First-principles data

[r2SCAN meta-GGA] Pd2AuBe3 in P-3m1: ΔE_f = -0.41 eV per atom
[HSE06 hybrid DFT] CuGaGeTe4 in I-4: ΔE_f = -0.27 eV per atom
[r2SCAN meta-GGA] Mg8CuAg2In3 in P4/mmm: ΔE_f = -0.12 eV per atom
[r2SCAN+rVV10] WAsS in R-3m: ΔE_f = -0.39 eV per atom
[r2SCAN+rVV10] InGePS in P63mc: ΔE_f = -0.31 eV per atom
[r2SCAN meta-GGA] SmHfZr4GeNbO16 in P2221: ΔE_f = -3.40 eV per atom
[rev-vdW-DF2] (NO)(SO3F) in P1: ΔE_f = -0.97 eV per atom
[DFT (PBEsol)] Y9HgTaWMo4O32 in P2: ΔE_f = -2.87 eV per atom
[HSE06 hybrid DFT] In4Ta4O3(CN2)F16 in P4mm, treated as non-magnetic: ΔE_f = -2.57 eV per atom
[r2SCAN meta-GGA] Ta2W3Si10 in C2/m: ΔE_f = -0.31 eV per atom
[r2SCAN meta-GGA] β-PbTeO3: ΔE_f = -1.20 eV per atom
[r2SCAN meta-GGA] Cs2NaNi3RhTe6 in R-3m: ΔE_f = -0.59 eV per atom
[r2SCAN+rVV10] As2O2Se in P1: ΔE_f = -0.90 eV per atom
[r2SCAN meta-GGA] Fe3Co2Al in P4/mmm: ΔE_f = -0.24 eV per atom
[r2SCAN+rVV10] ZnIn2Ga2As4Te in R3m: ΔE_f = -0.39 eV per atom
[r2SCAN+rVV10] Li2Sn2S3 in R-3m: ΔE_f = -0.85 eV per atom